Within PBE+D3(BJ), CdO (cadmium(II) oxide) [Fm-3m, #225] is found to have a G_Hill of 47.34 GPa, a Young's modulus (Voigt–Reuss–Hill average) of 127.0 GPa, a C11 of 201.5 GPa, a C12 of 99.21 GPa, a C44 of 44.95 GPa and an isotropic Poisson ratio (VRH) of 0.341.

Within PET-OMat-S (machine-learned potential), Rb2AgSb [Cmcm] is found to have a G_Hill of 7.24 GPa, a Young's modulus (Voigt–Reuss–Hill average) of 18.47 GPa and an isotropic Poisson ratio (VRH) of 0.276.

YSc2AlN4 [R3m] was studied in PET-MAD-S 1.6 (machine-learned potential), where its G_Hill equals 134.8 GPa, its Young's modulus (Voigt–Reuss–Hill average) equals 327.4 GPa, its C11 equals 373.0 GPa, its C12 equals 116.4 GPa, its C13 equals 78.87 GPa and its C33 equals 425.7 GPa.

Si3Ge2Sn [P3m1] was studied in WC (remark: doubtful), where its G_Hill equals 42.50 GPa, its Young's modulus (Voigt–Reuss–Hill average) equals 106.4 GPa, its C11 equals 129.7 GPa, its C12 equals 51.24 GPa, its C13 equals 32.77 GPa and its C33 equals 150.8 GPa.